Calculated properties

PBEsol on r2SCAN geometries predicts that H on O's site (1.9 Å into the amorphous HfO2 from the electrode's outer plane; nearest its centre are H at 0.0 Å, Ta at 1.9 Å and Hf at 2.0 Å) in a stack of TaN(001)/a-HfO₂/TaN(001) (+4.8 O/nm²) (remark: atoms' shifts narrowly missed their lab check; one small model of the interface; the stack has a lower, rebuilt form; includes a wider rearrangement of the stack; atoms move off their sites) has a defect-induced Ta 4f BE shift in the initial-state approximation (one atom, 1.9 Å from the defect center) of -0.48 eV, a defect-induced Hf 4f BE shift in the initial-state approximation (one atom, 2.0 Å from the defect center) of 0.19 eV, a defect-induced O 1s BE shift in the initial-state approximation (one atom, 2.2 Å from the defect center) of -0.33 eV, a defect-induced N 1s BE shift in the initial-state approximation (one atom, 2.2 Å from the defect center) of 0.04 eV, a defect-induced O 1s core-level binding energy shift (initial-state approximation, single atom at 2.5 Å from the defect centre, lower-valued of 2 groups there) of 0.02 eV and a defect-induced initial-state O 1s binding-energy shift for one atom 2.5 Å from the defect center (higher-valued of 2 site types at that distance) of 0.12 eV.